Simulation summary

According to optB88-vdW//r2SCAN+rVV10, the reaction [C2H5S]* + HfCl4 → Cl* + [C2H5S]HfCl3* at a full inhibitor layer of ethanethiol (bound by EtSH → C2H5S* + ½ H2; 6.1 per nm²), less one molecule per cell, on W(110) (clean surface) (lateral cell area: 1.48 nm²) (remark: not checked against measurements; the separated products may be too high) has a reaction energy (from the separated reactants to the separated products) of 0.75 eV.
At the RPBE//rev-vdW-DF2 level, Si-terminated Mo₃Si(110) with an adlayer of P atoms (simulation cell of 1.35 nm² in the surface plane) (remark: not checked against measurements) shows a mean formation energy per adsorbate (13.3 per nm², against PH3(g) and H2(g)) of -0.23 eV and a mean formation energy per adsorbate (14.8 per nm², against PH3(g) and H2(g)) of -0.11 eV.
At the DFT (r2SCAN) level, Re at the Σ7 (321)[-111] symmetric tilt grain boundary in bcc Mo (segregation site: most open Mo, boundary area per solute atom = 0.93 nm²) (remark: this method missed its lab check) shows a segregation energy from a substitutional site in bulk Mo (negative if bound) of 0.08 eV.
According to DFT (LDA), the polar Pca2₁ phase of Hf₀.₅Zr₀.₅O₂ with 6.25 cat.% Gd and compensating vacancies on 1.56% of O sites ((111) film, equibiaxial strain 0%, one SQS realization, cell contents Hf₁₅Zr₁₅Gd₂O₆₃) (remark: not checked against measurements; 4f levels left out) has a theoretical band gap (counting any defect levels) of 3.33 eV.